DFT results

According to r²SCAN, with independent particles, Ti3GaC (Cmcm) has a 193 nm k value of the film of 2.45 and a n (film, λ = 193 nm) of 1.85. At the Boltzmann equation in the hybrid HSE06 level, beta-silver aluminum oxide shows a coherence fraction κ_C/κ_L at 300 K (HSE06, BTE) of 22.47 %, a κ_ph anisotropy ratio (max/min, 300 K, HSE06-BTE) of 1.19, a smallest principal value of the HSE06 BTE lattice thermal conductivity tensor at 300 K of 1.97 W/mK, an average fractional linewidth Γ/ω at T = 300 K from the HSE06 phonon BTE of 4.78 % and an average lattice thermal conductivity at 300 K (HSE06) of 2.2 W/mK.